Calculated properties

- KScTl$_{2}$I$_{6}$ in R3, substitutional Te impurity at the I site (site 1 of 2), substituted fraction x = 1/18: DFT-HSE06 calculated widest gap near the Fermi level 1.731 eV, calculated gap between filled and empty levels 1.133 eV, net spin moment of the cell 1 μB, largest spin moment on one atom 0.463 μB
- BaCoSe$_{2}$O$_{8}$ in R$\bar{3}$: r2SCANh calculated widest gap near the Fermi level 3.412 eV, calculated gap between filled and empty levels 3.412 eV, largest spin moment on one atom 2.707 μB
- 1:2 ordered perovskite barium calcium tantalate, substitutional S impurity at the O site (next to 1 Ta), 11.1% S doping: DFT-r2SCAN calculated widest gap near the Fermi level 2.910 eV, calculated gap between filled and empty levels 2.910 eV
- LiCa$_{2}$TcH$_{6}$ in Fm$\bar{3}$m, neutral H-site vacancy, calculated in a cell of 40 atoms: DFT-HSE06 calculated widest gap near the Fermi level 1.498 eV, calculated gap between filled and empty levels 1.498 eV, net spin moment of the cell 1 μB, largest spin moment on one atom 0.092 μB